{"formula": "tetragonal Ir2Mg2Sr", "sg": "I4/mmm", "case": "(1 0 0) surface plane, slab thickness = 10.9 Å", "xc": "PBEsol", "surface energy γ [J m-2]": 1.32}
{"formula": "rhombohedral Cu2Ni3Ru2", "sg": "R-3m", "case": "(11-20) surface plane, slab thickness = 5.2 Å", "xc": "r2SCAN", "surface energy γ [J m-2]": 2.35}
{"formula": "monoclinic GeSiC", "sg": "Cm", "case": "(0 1 0) surface plane, slab thickness = 8.3 Å", "xc": "optB88-vdW", "remark": "doubtful: it includes the strain energy of another functional's geometry", "surface energy γ [J m-2]": 1.30}
{"formula": "tetragonal Fe4Mn", "sg": "I4/mmm", "case": "(0 0 1) surface plane, slab thickness = 14.0 Å", "xc": "PBEsol", "surface energy γ [J m-2]": 3.09}
{"formula": "tetragonal Cu2LaP2", "sg": "I4/mmm", "case": "(1 0 0) surface plane, slab thickness = 3.9 Å", "xc": "r2SCAN", "surface energy γ [J m-2]": 1.02}
{"formula": "orthorhombic TlCO2H", "sg": "Pnna", "case": "(0 0 1) surface plane, slab thickness = 5.8 Å", "xc": "r2SCAN", "surface energy γ [J m-2]": 0.26}
{"formula": "TiB", "sg": "Cmcm", "case": "(100) surface, 6.5 Å film", "xc": "r2SCAN", "surface energy γ [J m-2]": 3.43}
{"formula": "tetragonal Cu2GdSi2", "sg": "I4/mmm", "case": "(1 0 0) surface plane, slab thickness = 4.0 Å", "xc": "PBEsol", "surface energy γ [J m-2]": 1.74}
{"formula": "monoclinic ordered InGa0.5Al0.5Se3", "sg": "C2/c", "case": "(0 0 1) surface plane, slab thickness = 7.9 Å", "xc": "HISS", "remark": "doubtful: it includes the strain energy of another functional's geometry", "surface energy γ [J m-2]": 0.37}
{"formula": "monoclinic NbTaN", "sg": "P21/m", "case": "(0 1 0) surface plane, slab thickness = 9.3 Å", "xc": "HSE12", "remark": "doubtful: it includes the strain energy of another functional's geometry", "surface energy γ [J m-2]": 2.94}
{"formula": "Ti6MnP2", "sg": "P-62m", "case": "(10-10) surface, 5.9 Å film", "xc": "PET-OMat-S (machine-learned potential)", "surface energy γ [J m-2]": 1.75}
{"formula": "L12 SnPt3", "sg": "Pm-3m", "case": "(1 1 1) surface plane, slab thickness = 9.3 Å", "xc": "r2SCAN", "surface energy γ [J m-2]": 1.40}